Simulation summary

Q: What does TASK give for H-decorated Cu_Si near the (001) Si–SiO2 interface (3.6 Å into the Si from interface 1) (remark: one site in one model; not checked against measurements)?
A: The 0/-1 trap level above the silicon valence band edge is 0.52 eV.

Q: What does hybrid DFT (HSE06) give for Ge_La in hexagonal La2O3 [No. 164] (net spin 0 μB at charge +1 and 1 μB at charge 0) (remark: one charge is never the lowest (negative U); such values missed their lab check)?
A: The E_rel (q = +1, from the q = 0 geometry) is 2.01 eV, the Huang-Rhys parameter for charge state +1, from the relaxed geometry of charge state 0 is 59, the ħω_eff, charge state q = +1, along the +1/0 configuration coordinate is 32 meV and the ħω_eff, charge state q = 0, along the +1/0 configuration coordinate is 31 meV.

Task: estimate the PBE0-D3(BJ)//ωB97X-D3(BJ) result for the reactant complex of the gas-phase protolysis SnCl4 + CH3CH(CH3)OH → Sn(CH3CH(CH3)O)Cl3 + HCl (singlet) (remark: not checked against measurements).
Answer: relative enthalpy at 298 K (vs. separated reactants) -41.9 kJ mol⁻¹

Q: What does optB88-vdW//rev-vdW-DF2 give for TaCl5 on Al-terminated Al3Ta(110) with 17.2 preadsorbed Al atoms per nm² (1.4 nm² cell) (remark: the same calculation in rev-vdW-DF2 missed its lab check on clean surfaces; an adsorbed state may be short-lived)?
A: The ΔE_ads (negative for stable adsorption) is -1.08 eV and the ΔE_ads relative to the clean surface (positive = weaker adsorption) is 1.25 eV.

Task: estimate the r2SCAN with half a core hole result for an O atom (neighbours Zn at 1.94 Å (which has 4 O), Zn at 1.96 Å (4 O), In at 2.09 Å (6 O), In at 2.29 Å (5 O)) in a-InGaZnO (In:Ga:Zn = 3:1:1) (defect-free, quenched sample 6, 1 eV broadening, energy scale calibrated to ZnO's measured peak) (remark: such values missed their lab check; a learned potential made the glass).
Answer: onset energy of the oxygen K-edge NEXAFS spectrum at the 0.25 Mb level 531.68 eV, O K-edge absorption centroid position in the 528–548 eV window 538.81 eV, O K-edge NEXAFS peak position (1st of 3) 534.6 eV, O K-edge photoabsorption peak location (no. 2 of 3) 537.6 eV and energy of the 3rd of 3 absorption maxima at the oxygen K edge 544.7 eV

Q: What does HSE06 ΔSCF on r2SCAN geometries give for an O atom (neighbours Ga at 1.88 Å (which has 4 O), Zn at 1.92 Å (3 O), In at 2.06 Å (4 O); 2.83 Å from the defect) at an O vacancy (charge +2; the missing O was bonded to 2 In and 1 Zn; nearest metals In at 2.2 Å, In at 2.3 Å, Zn at 2.5 Å, Zn at 2.9 Å and Ga at 3.5 Å) in a-InGaZnO (In:Ga:Zn = 2:1:2) (remark: not checked against measurements; a learned potential made the glass; without the cell's charged background, about 0.2 eV higher per unit of positive charge)?
A: The O 1s core-level shift (CLS) from the mean O binding energy in the pristine film is 0.94 eV.

Task: estimate the PBEsol on HSE06 geometries result for the (Si_Al–V_Al) defect complex in w-AlN (charge 0, spin 1, about C1 symmetry, nucleus: Al with 4 N at 1.87 to 1.89 Å, 1.89 Å from the atom with the most spin) (remark: the isotropic part lacks core polarization).
Answer: isotropic ²⁷Al HFCC -10.1 MHz and ²⁷Al dipolar hyperfine coupling b (A∥ = a_iso + 2b) 0.61 MHz

Q: What does LAK on r2SCAN geometries give for a Ga atom (bonded to 4 O at 1.85 to 1.88 Å) (the lower in coupling of 2 such) in amorphous In-Ga oxide (In:Ga = 1:5) (defect-free, quenched sample 5) (remark: such values missed their lab check; a learned potential made the glass)?
A: The nuclear quadrupole coupling constant C_Q of ⁷¹Ga is 6.6 MHz.

Task: estimate the DFT (r2SCAN) result for an O atom (bonded to 1 In, 1 Ga and 1 Zn; 1.70 Å from the defect) at interstitial H (charge -1; as a hydroxyl; nearest metals Zn at 2.4 Å, Ga at 2.6 Å, Zn at 2.6 Å, Ga at 2.7 Å and Zn at 2.8 Å) in a-InGaZnO (In:Ga:Zn = 1:1:4) (remark: such values missed their lab check; a learned potential made the glass; the structure isn't a minimum in HSE06; it may ionize in a larger cell; metals trap two of the electrons, and in HSE06 such forms are almost never as stable as charge +1; includes a lasting rearrangement of the glass).
Answer: ¹⁷O quadrupole coupling C_Q (eQV_zz/h) 3.39 MHz and electric field gradient asymmetry parameter 0.22

Q: What does rev-vdW-DF2 give for atomic O adsorbed on Ir(211) precovered with 12.8 F per nm² (1.09 nm² cell) (remark: this method missed its lab check on clean surfaces; the layer rearranges into a higher form than its reference, and a lower one may exist)?
A: The formation energy referenced to gas-phase H2O and H2 is 1.06 eV and the ΔE_ads relative to the clean surface (positive = weaker adsorption) is 1.26 eV.

Q: What does LAK with a full core hole on r2SCAN geometries give for an O atom (neighbours In at 2.07 Å (which has 5 O), In at 2.08 Å (6 O), In at 2.14 Å (6 O), Zn at 2.20 Å (5 O)) in a-InZnO (In:Zn = 2:1) (defect-free, quenched sample 8, 1 eV broadening, energy scale calibrated to ZnO's measured peak) (remark: such values missed their lab check; a learned potential made the glass)?
A: The onset energy of the oxygen K-edge NEXAFS spectrum at the 0.25 Mb level is 531.62 eV, the O K-edge absorption centroid position in the 528–548 eV window is 538.44 eV, the O K-edge NEXAFS peak position (1st of 3) is 533.0 eV, the O K-edge photoabsorption peak location (no. 2 of 3) is 537.2 eV and the energy of the 3rd of 3 absorption maxima at the oxygen K edge is 539.4 eV.

Task: estimate the r2SCAN+rVV10 result for polar orthorhombic (Pca21) Hf0.5Zr0.5O2 with Sr on 3.12% of the cation sites and compensating vacancies on 1.56% of the O sites ((001) film at +2% biaxial strain, one quasi-random Zr16Hf15SrO63 cell, uniform polarization reversal with the polar and spacer layers swapping roles) (remark: not checked against measurements; the path passes a structure below both polar states).
Answer: polarization switching barrier 19.5 meV per formula unit